First-principles data

Cs₃NbO₄ in Imm2, +1.5% biaxial strain in the (001) plane by HSE -> effective mass of electrons 0.54 m0